Computed values

[r2SCAN] Ba2CoGaF9 (P21): net moment = 0.23 μB per atom
[r2SCAN] orthorhombic Li2MnRhF7 (Ima2, No. 46): net moment = 0.00 μB per atom
[PBE] hexagonal Lu5Co19B6 (P6/mmm, No. 191): net moment = 0.50 μB per atom
[SCAN] orthorhombic VNbO4 (Pbcn, No. 60): net moment = 0.33 μB per atom
[LAK] hexagonal ordered Co2Sn0.5Ge0.5 (P-6m2, No. 187): net moment = 0.91 μB per atom
[PBEsol] cubic FeCoNi2 (F-43m, No. 216): net moment = 1.41 μB per atom
[PBEsol] NaNiTe2 (C2/c): net moment = 0.07 μB per atom
[PBE] cubic Co3Te4 (Fd-3m, No. 227): net moment = 0.00 μB per atom